1. Sc2Mo2C3(001) surface [C2/m, monoclinic], slab thickness = 10.3 Å: PET-OMat-S (machine-learned potential) specific surface energy 1.70 J/m2
2. Sc2Ti2CBi2(001) surface [I4/mmm, tetragonal], slab thickness = 14.9 Å: r2SCAN specific surface energy 0.51 J/m2